{"compound": "ordered In0.75Ga0.25N", "space_group": "Pm, No. 6", "system": "+3% [010] uniaxial strain, lateral dimensions fixed", "method": "HSEsol", "calculated smallest direct gap [eV]": 0.904}
{"compound": "YScAuGa", "space_group": "P-43m, No. 215", "method": "TPSS", "remark": "doubtful: it includes the strain energy of another functional's geometry", "energy of formation [eV/atom]": -0.71}
{"compound": "Zr3Si5Ge8", "space_group": "Pmm2, No. 25", "method": "PET-MAD-S 1.6 (machine-learned potential)", "volume [Å³/atom]": 23.8}
{"compound": "BaPbHf2O6", "space_group": "P4/mmm, No. 123", "method": "HSE06@PBE", "calculated band gap [eV]": 4.70}
{"compound": "MnZn", "space_group": "Pm-3m, No. 221", "system": "+2% (110) biaxial strain, out-of-plane dimension fixed", "method": "GGA-PBEsol", "density of states within about 0.2 eV of the Fermi level [states/eV per atom]": 0.539, "mean Fermi velocity [10⁵ m/s]": 2.842, "largest spin moment on one atom [μB]": 2.881, "energy relative to the unstrained cell [meV/atom]": 9.747, "mean in-plane stress, positive in tension [GPa]": 5.707, "experimental value": "unstrained Mn0.50Zn0.50 (alloy, β1, CsCl type, Pm-3m): ordered moment 3.4 μB (for Mn, canted, total Mn moment, neutron diffraction)"}
{"compound": "Ge3Si3N8", "space_group": "C2", "system": "+1.2% biaxial strain in the (010) plane", "method": "GGA-PBE", "mean electron mass [m_e]": 0.33}
{"compound": "Ga2Al3P5", "space_group": "I-4m2", "system": "at 6 GPa", "method": "GGA-PBE", "remark": "without LO-TO splitting", "top optical phonon [cm-1]": 489}
{"compound": "Cd2HgF6", "space_group": "Immm", "system": "+2% biaxial strain in the (100) plane", "method": "SevenNet-l3i5 (machine-learned potential)", "energy relative to the unstrained cell [meV/atom]": 3.395, "mean in-plane stress, positive in tension [GPa]": 1.879}
{"compound": "ordered AlP0.5Sb0.5", "space_group": "R3m, No. 160", "method": "LDA", "volume [Å³/atom]": 24.3}
{"compound": "MgLuIn3Tl3", "space_group": "P-4m2, No. 115", "system": "-0.5% biaxial strain parallel to (001)", "method": "PET-OMat-S (machine-learned potential)", "volume [Å³/atom]": 26.1}
{"compound": "GeSi3", "space_group": "Pmn21", "system": "+0.75% biaxial strain in the (001) plane", "method": "LDA", "energy relative to the unstrained cell [meV/atom]": 1.190, "mean in-plane stress, positive in tension [GPa]": 1.254}
{"compound": "ilmenite CdSnO3", "space_group": "R-3, No. 148", "method": "SevenNet-0 (machine-learned potential)", "volume [Å³/atom]": 13.6}
{"compound": "WTiO4", "space_group": "Cmmm, No. 65", "method": "GGA-PBE", "lattice constant a [Å]": 6.682, "lattice constant b [Å]": 6.920, "lattice constant c [Å]": 2.872, "density [g/cm³]": 7.395, "mean distance to the nearest neighbour [Å]": 1.991, "shortest distance from O to its first shell of neighbours [Å]": 1.969}
{"compound": "GeSi4C4Sn", "space_group": "Imm2, No. 44", "method": "MACE-MPA-0 (machine-learned potential)", "volume [Å³/atom]": 13.4}
{"compound": "TiMoN", "space_group": "I4_1md, No. 109", "system": "+1.6% (001) biaxial strain, out-of-plane dimension fixed", "method": "SevenNet-l3i5 (machine-learned potential)", "energy relative to the unstrained cell [meV/atom]": 10.59, "mean in-plane stress, positive in tension [GPa]": 8.230}
{"compound": "Ga2AlP3", "space_group": "I-4m2, No. 119", "method": "LDA", "hole mass (harmonic mean over directions) [m_e]": 0.246, "shear modulus (Hill average) [GPa]": 53.70, "Young's modulus (Hill average) [GPa]": 134.3, "elastic constant C11 [GPa]": 171.3, "elastic constant C12 [GPa]": 33.28}
{"compound": "Mn3Fe3Ga2", "space_group": "Amm2", "system": "-3% biaxial strain in the (010) plane", "method": "GGA-PBEsol", "remark": "doubtful", "density of states within about 0.2 eV of the Fermi level [states/eV per atom]": 0.929, "energy relative to the unstrained cell [meV/atom]": 18.54}
{"compound": "Ti3V2N5", "space_group": "Immm, No. 71", "system": "-1.5% [100] uniaxial strain, lateral dimensions fixed", "method": "GGA-PBEsol", "density of states within about 0.2 eV of the Fermi level [states/eV per atom]": 0.600, "energy relative to the unstrained cell [meV/atom]": 3.645, "uniaxial stress, positive in tension [GPa]": -8.596}
{"compound": "In4Al3P3As4", "space_group": "R3m", "system": "+1% biaxial strain in the (0001) plane, other dimensions held", "method": "GGA-PBEsol", "mean electron mass [m_e]": 0.05}
{"compound": "Pb3ZrTi2O9", "space_group": "Pmm2", "system": "+2% biaxial strain in the (100) plane", "method": "PET-MAD-S 1.6 (machine-learned potential)", "volume [Å³/atom]": 13.9}
{"compound": "GeSi2", "space_group": "P-3m1, No. 164", "system": "+3.6% (0001) biaxial strain, out-of-plane dimension fixed", "method": "GGA-PBEsol", "energy relative to the unstrained cell [meV/atom]": 33.73, "mean in-plane stress, positive in tension [GPa]": 6.646}
{"compound": "HfSSe", "space_group": "P3m1, No. 156", "method": "optB88-vdW", "volume [Å³/atom]": 24.0}
{"compound": "Ti4CN", "space_group": "I-4m2, No. 119", "system": "under uniaxial strain of -2% in the [100] direction", "method": "LDA", "density of states within about 0.2 eV of the Fermi level [states/eV per atom]": 0.510, "energy relative to the unstrained cell [meV/atom]": 6.623, "uniaxial stress, positive in tension [GPa]": -8.799}
{"compound": "ordered Sc0.5Al0.5N", "space_group": "R-3m, No. 166", "system": "under uniaxial strain of +3% in the [11-20] direction", "method": "GGA-PBEsol", "remark": "doubtful", "mean electron mass [m_e]": 0.36}